First-principles data

## iPrOH adsorbed on β-Si3N4(0001) with 6.0 NH2 and 6.0 NH per nm², adsorbed as the whole molecule, 0.67 per square nanometre
r2SCAN+rVV10 results
remark: not checked against measurements
adsorption energy (negative if bound): -0.59 eV